brownmillerite-type Ca2Al2O5 by derived from diffusion Monte Carlo on cohesion (with LDA's fixed nodes) and from the RPA on formation and cohesion (on r2SCAN's orbitals) → RPA underestimation of the cohesive energy 0.29 eV per atom
Sr5CaO6 (#12) by the RPA on formation and cohesion (on r2SCAN's orbitals) → RPA cohesive energy 5.05 eV per atom, RPA energy of formation ΔE_f -3.06 eV per atom
YSc2Al (#123) by r2SCAN meta-GGA → largest atom-resolved magnetic moment 0.43 μ_B, μ_0M_s 0.18 T, unsigned degree of spin polarisation at E_F 29 %, energy change from FM to the most stable non-FM ordering 5 meV per magnetic atom
wadsleyite (Mg2SiO4) by r2SCAN meta-GGA → volumetric mass density 3.47 g/cm^3, formation energy with respect to competing phases 38 meV per atom, E_coh 5.82 eV per atom; vs observed: density = 3.474 g/cm³ (wadsleyite (beta), anhydrous)
Li2Si (R-3m) by r2SCAN meta-GGA → theoretical bandgap energy 0.0 eV
Mo5B6 (#65) by r2SCAN meta-GGA → theoretical bandgap energy 0.0 eV
Y5ScN6 (C2/m) by HSE06 hybrid DFT → theoretical E_g^dir 1.58 eV
Fe5Ga3Ge2 (#63) by r2SCAN+DMFT at 600 K with a fixed double counting → magnetic-ion character at the poorer band edge in DMFT, set to 0 if gapless or if a wide band determines the gap 0.00 %, average long-lived magnetic moment of the Fe atoms from DMFT 1.13 μ_B